Simulation summary

OH-terminated amorphous Al2O3 (7.2 OH nm⁻²), reaction [C6H6N]* + Mo(C6H6)2 → [C6H6N]Mo(C6H6)* + C6H6 at a full inhibitor layer of aniline (bound by aniline + OH* → C6H6N* + H2O; 4.5 per nm²), less one molecule per cell,, 1.11 nm² supercell, gas pressure 10 Pa by transition-state theory on HSE06-D3(BJ)//r2SCAN+rVV10 (remark: not checked against measurements; a structure isn't fully relaxed; from a constrained structure, not a true saddle; one patch of a glass that a learned potential made; the slab has a lower form; the true top may be higher; with estimated vibrations) -> log10 of the site-normalised net rate (s⁻¹) at 150 °C, parallel reactions not considered -23.0, log10 of the site-normalised net rate (s⁻¹) at 250 °C, parallel reactions not considered -18.5, log10 of the site-normalised net rate (s⁻¹) at 350 °C, parallel reactions not considered -15.3
one Co atom on a substrate-free 1H-MoTe2 single layer with an isolated Te vacancy in the upper atomic plane of Te, adatom arriving from the upper side, at its relaxed position, 62-atom periodic layer by HSE06+rVV10 on r2SCAN+rVV10 geometries -> HOMO energy relative to the vacuum level on the atom's side -5.25 eV, absolute LUMO level on the vacuum scale, atom side -4.01 eV
4H-SiC, interstitial N atom (N_i), 4H polytype, charge 0, Cs symmetry, local vibrational mode: the 2nd highest of 4, mostly of atoms other than the defect's N by PBEsol at r2SCAN's lattice -> vibrational frequency in the harmonic approximation 1022 cm⁻¹
delta-Ni2Al3 in #164, structure optimized with r2SCAN by r2SCAN + Boltzmann transport with a constant relaxation time (remark: this method missed its lab check on Hall coefficients for a constant mean free path) -> ordinary RH (B ∥ a, B → 0, 295 K) 2.98 ×10⁻¹⁰ m³/C, RH (ordinary, B → 0, B ∥ c, T = 295 K, negative if electron-like) 3.96 ×10⁻¹⁰ m³/C, directionally averaged low-field Hall coefficient R0 at T = 295 K 3.31 ×10⁻¹⁰ m³/C
a-MoO3 surface (4.1 OH nm⁻²) representing the native oxide of molybdenum, reaction OH* + BuPO3H2 → O2P(OH)Bu* + H2O (BuPO3H2 = butylphosphonic acid), 1.46 nm² supercell, gas pressure 10 Pa by transition-state theory on HSE06-D3(BJ)//r2SCAN+rVV10 (remark: r2SCAN+rVV10 missed its lab check on sticking probabilities; a higher saddle may lie on the way; no saddle was found; one patch of a glass that a learned potential made; the path is probably at a poor site) -> log10 of the reaction probability at 250 °C -0.5
SOCl2 on a free-standing MoS2 monolayer, non-dissociative adsorption, θ = 0.72 nm⁻² by r2SCAN+rVV10 -> smallest interatomic distance between non-bonded adsorbate S and surface S atoms 3.35 Å, largest change in d(S–Cl) from the free to the adsorbed molecule 0.009 Å, largest change in d(S–O) from the free to the adsorbed molecule 0.000 Å
Fe single atom on a free-standing 1H-MoS2 monolayer with a single O-for-S substitution in the top S layer, TS for passing through the sheet by r2SCAN+rVV10 -> vertical displacement from the sheet midplane, upward positive -0.02 Å, net Bader charge of Fe 0.64 e, atomic moment of iron by Hirshfeld analysis 1.78 μB, N↑ − N↓ 2 μB, distance of closest approach between Fe and O atoms 2.10 Å, distance of closest approach between Fe and Mo atoms 2.21 Å
OH-terminated amorphous SiO2 (4.1 OH nm⁻²), reaction O-H* + Ru(EtCp)2 → O-Ru(EtCp)* + EtCpH (Ru(EtCp)2 = bis(ethylcyclopentadienyl)ruthenium) at a full inhibitor layer of methanesulfonic acid (bound by MeSO3H + OH* → CH3SO3* + H2O; 3.4 per nm²), simulation cell cross-section 1.45 nm² by r2SCAN+rVV10 (remark: a spectator ligand has slipped on or left its metal; one patch of a glass that a learned potential made; the slab has a lower form) -> d(H–C) of the reacting pair at the TS 2.56 Å, d(Ru–O) of the reacting pair at the TS 3.12 Å, d(O–H) of the reacting pair at the TS 1.31 Å, minimum reacting Ru-C separation at the transition state among 5 2.13 Å, transition-state Ru···C separation, maximum of 5 reacting pairs 2.23 Å